First-principles data

| formula | symmetry | theory | result |
|---|---|---|---|
| η-Mn3N2 | - | r²SCAN | principal EFG component V_zz at the N site -0.82 ×10²¹ V/m²; asymmetry parameter of the electric field gradient at N 0.00; modulus of the nitrogen nuclear quadrupole coupling e²Qq/h 0.407 MHz; highest zero-field quadrupole resonance frequency of the N nuclei 0.305 MHz |
| Ba2AuZnN | P21/m, monoclinic | r2SCAN+rVV10 | G-modulus 10.6 GPa; Young's modulus (Y) 28.2 GPa; Poisson ratio (ν) 0.33; ρ 7.07 g/cm3; bulk modulus 20.7 GPa; universal anisotropy 2.4 |
| SrCu2Si | P63/mmc, hexagonal | r²SCAN | C11 180 GPa; C12 56.6 GPa; C13 19.4 GPa; C33 113 GPa; C44 16.0 GPa |
| Ca3Fe3N5 | P-1 | r²SCAN | m*_h (13° off [111]) 4.2 m_0; hole effective mass m_h* at 7° from [100] 6.3 m_0; m*_h (5° off [01−1]) 10 m_0 |
| YCuSc4S8 | R3m, rhombohedral | r2SCAN shifted to the HSE06 gap | long-wavelength refractive index 2.54; ε_∞ 6.47; refractive index at a wavelength of 589 nm 2.85; Δn (long-wavelength limit) 0.001; birefringence at a wavelength of 589 nm 0.010; direct-transition absorption onset at α = 1 × 10⁴ cm⁻¹ 2.18 eV |
| Mn3Pd12Cu | P4/mmm | r²SCAN | Mn 3d projected DOS at the Fermi level (states/eV per Mn atom) 0.20; Pd 4d projected DOS at the Fermi level (states/eV per Pd atom) 0.94; Cu 3d projected DOS at the Fermi level (states/eV per Cu atom) 0.18 |
| NaAlPo2 | I4/mcm, tetragonal | r2SCAN shifted to the HSE06 gap + spin-orbit coupling | calculated energy difference ΔE (absorption onset minus band gap) 0.34 eV; direct-transition absorption onset at α = 10 × 10⁴ cm⁻¹ 2.04 eV; absorption coefficient at 589 nm from direct transitions 15 per μm; theoretical maximum power conversion efficiency of a 0.5 μm thick solar cell from direct absorption 22.4 % |
| Na3AlS3 | P21/c | r²SCAN | ΔH_f -1.40 eV per atom |
| TlCdI3 | Pnma, orthorhombic | r2SCAN+rVV10 | electron effective mass m* 0.57 m_0 |
| Fe2Ni5Ga | Fmmm, orthorhombic | r²SCAN | unscreened Drude plasma energy 5.40 eV; minimum unscreened plasma energy over polarizations 4.94 eV; energy of the lowest plasmon mode 12.31 eV; −ε_1/ε_2 at 633 nm 0.29; percentage of solar radiation absorbed by an opaque slab 34 %; T_vis of a 10 nm film 19 % |
| Y4AsSe3 | Cmmm, orthorhombic | r²SCAN | occupied Se 4p band center relative to the Fermi level -5.16 eV |
| Co2VGa | P4/mmm, tetragonal | r²SCAN | average spin moment per Co atom including induced moments 1.08 Bohr magnetons |
| Ba(SeH)F | Amm2, orthorhombic | r²SCAN | electron effective mass m_e* along the b direction 0.37 m_0; electron effective mass along c 0.38 m_0; conduction-band effective mass along a 0.91 m_0 |
| CuAu4Zn2Sn | R-3m, rhombohedral | r²SCAN | Re ε_r at 633 nm wavelength -22; absorptive part ε_2 of the complex permittivity for 633 nm light 11 |
| Pb2SnGeS5 | Cmc21 | r2SCAN+rVV10 | calculated E_g^SOC 0.00 eV |
| AgTeSe2 | Pmn21, orthorhombic | r2SCAN+rVV10 | interband ε_2 at 3 eV 10; interband ε_2 at 5 eV 7.0 |
| Sc2Rh5Si | Pbam, orthorhombic | r²SCAN | mean ε2 over 800–2500 nm (interband only, no Drude term) 40 |
| Sc4COS2 | P2/m | r²SCAN | reflectance at a wavelength of 450 nm 27 %; reflectance at a wavelength of 550 nm 20 %; reflectance at a wavelength of 633 nm 19 %; reflectance at a wavelength of 650 nm 21 % |
| BaCa2Zn | Immm, orthorhombic | r²SCAN | principal EFG component V_zz at the Ba site -6.94 ×10²¹ V/m²; asymmetry parameter of the electric field gradient at Ba 0.18; modulus of the barium nuclear quadrupole coupling e²Qq/h 39.6 MHz; highest zero-field quadrupole resonance frequency of the Ba nuclei 19.9 MHz; principal EFG component V_zz at the Ca site 1.58 ×10²¹ V/m²; asymmetry parameter of the electric field gradient at Ca 0.03 |
| BaPtBiSb | Cmcm, orthorhombic | r2SCAN+rVV10 | ΔH_f -0.87 eV per atom |
| Rb3K2CuAs2 | R-3m, rhombohedral | HSE06 | calculated energy gap 1.49 eV |
| Rh2Zn11 | I-43m | r²SCAN | K_0 119 GPa |
| CeIrH4 | C2/c | r²SCAN | Ce 5d orbital occupancy per atom 1.7; occupied Ce 5d band center relative to the valence band maximum -4.13 eV; Ce 4f orbital occupancy per atom 1.2; occupied Ce 4f band center relative to the valence band maximum -0.32 eV; Ir 5d orbital occupancy per atom 8.1; occupied Ir 5d band center relative to the valence band maximum -2.81 eV |
| CuScS2 | Pnma, orthorhombic | r2SCAN + spin-orbit coupling | energy separation of the spin-split valence bands 0.00 meV; k-linear spin-splitting coefficient of the valence band 0.00 eV Å; spin-splitting energy ΔE (CB) 0.00 meV; conduction-band spin-splitting coefficient α 0.00 eV Å |